## CFNSSn [#62], (010) surface plane, CFNSSn-terminated, with CFNSSn beneath, from the bulk band edges
r2SCAN+rVV10 results
ionization energy: 5.70 eV

## 2H-MoSe2, Mo-on-Se antisite defect (MoSe)
DFT-HSE06 results
remark: The perfect crystal gains by a distortion that a defect or a carrier set off in another calculation, so it is probably unstable at 0 K, and these numbers are for the undistorted form
transition level above valence band (+1/0): 0.45 eV
transition level below conduction band (+1/0): 1.02 eV
transition level above valence band (0/-1): 0.97 eV
transition level below conduction band (0/-1): 0.51 eV

## 3C-CSi, C–H defect pair (C_Si–H_i)
DFT-r2SCAN results
transition level above valence band (+1/0): 1.07 eV

## Ba2PtSi [#160]
r2SCAN+rVV10 results
exfoliation energy: 34.6 meV/Å²
exfoliation energy: 141 meV/atom
layer work function: 2.78 eV
layer thickness between outermost nuclei: 4.10 Å
layer strain when freed: 1.9 %

## bixbyite O3Sc2, substitutional Si impurity at the Sc site (SiSc)
DFT-HSE06 results
remark: shallow levels aren't counted
highest stable charge: 1 e
lowest stable charge: -1 e

## BaHfO9Si3 [#188], neutral Si vacancy (VSi), Si-rich
DFT-r2SCAN results
change of net moment: 0.0 μB

## delta-NV, dilute substitutional F impurity at the N site (F_N)
DFT-r2SCAN results
remark: with a chemical potential of -1.58 eV for the replaced atom
heat of solution from its element: -3.11 eV

## BaMg(CO3)2 [R-3c], Al on Mg's site
DFT-HSE06 results
transition level above valence band (+1/0): 5.26 eV
transition level below conduction band (+1/0): 1.02 eV

## SnB4O7 [Pmn21], (100) surface, ending in half a plane of SnO over B, from the bulk band edges
DFT-HSE06 results
ionization energy: 6.03 eV

## Rh2CoSn [I4/mmm], (001) surface, ending in half a plane of CoSn over 2 Rh
DFT-r2SCAN results
outer atoms move out from slab middle (Co): -0.35 Å
outer atoms move out from slab middle (Sn): -0.19 Å

## Ge2SiS4 [P21/c], (100) surface, ending in Ge over S, from the bulk band edges
DFT-HSE06 results
electron affinity: 3.01 eV

## GeO3Zn ilmenite, self-trapped electron
DFT-r2SCAN results
remark: no self-trapped carrier was found
trapping energy: 0.00 eV

## CuSe2Y [#12], (201) surface plane, CuSe-terminated, with Y beneath, from the bulk band edges
DFT-r2SCAN results
ionization energy: 4.65 eV

## MgW0.75Mo0.25O4 [#13], random alloy
DFT-HSE06 results
theoretical band gap: 4.35 eV

## Cu2InAlSe4 [I-42m], Mg on Cu's site
DFT-HSE06 results
transition level above valence band (+1/0): 1.16 eV
transition level below conduction band (+1/0): 0.01 eV

## LiTbSe2 [R-3m], interstitial Se, in the growth that favours it most
r2SCAN with HSE06 band edges results
remark: further charges may be stable
formation energy with Fermi level in mid gap: 1.65 eV